r2SCAN+rVV10 gives BaAu2SiSe4 in No. 23 a heat of formation of -0.84 eV/atom.
r²SCAN predicts that La4Ti2W7O27 in P321 has a heat of formation of -2.81 eV/atom.
HSE06+D3 predicts that NaSnN in No. 160 has a heat of formation of -0.17 eV/atom.
r²SCAN gives K12Al2O5 in No. 216 a heat of formation of -1.31 eV/atom.
HSE gives LiScSn in No. 216 a heat of formation of -0.43 eV/atom.
vdW-DF-cx predicts that BeNH in No. 129 has a heat of formation of -0.84 eV/atom.
r²SCAN predicts that ordered Sc0.125Al0.875N in No. 156 has a heat of formation of -1.62 eV/atom.
r²SCAN predicts that Ta6AlSn in No. 200 has a heat of formation of -0.11 eV/atom.
rev-vdW-DF2 gives PbB2O3F2 in No. 157 a heat of formation of -2.51 eV/atom.
r²SCAN gives LaScO3 in No. 105 a heat of formation of -3.80 eV/atom.
GGA-PBEsol gives Rh2Ge in No. 225 a heat of formation of -0.36 eV/atom.
HSE gives BaSnGeSbAs in Pm a heat of formation of -0.52 eV/atom.